{"compound": "chalcopyrite CuAlSe2", "system": "Sc substituting for Cu, 1 in every 8 substituted", "method": "hybrid DFT (HSE06)", "remark": "doubtful: the moment doesn't fit the electron count, so bands are partly filled on this k-mesh", "calculated widest gap near the Fermi level [eV]": 1.833, "calculated gap between filled and empty levels [eV]": 0.000, "net spin moment of the cell [μB]": 1.5, "largest spin moment on one atom [μB]": 0.717, "experiment": "undoped CuAlSe2 (chalcopyrite, I-42d): band gap 2.67 eV (298 K)"}
{"compound": "Mg3Au", "space_group": "P63cm", "system": "Cu substituting for Au, 1 in 6", "method": "DFT (PBEsol)", "density of states within about 0.4 eV of the Fermi level [states/eV per atom]": 0.315}
{"compound": "CaNi4Sb2", "space_group": "I4/mcm", "method": "r²SCAN+rVV10", "calculated band gap [eV]": 0.00}
{"compound": "CoAg3Cu2(100)", "space_group": "C2/m", "system": "film 12.3 angstroms in thickness", "method": "r²SCAN+rVV10", "work function [eV]": 4.34}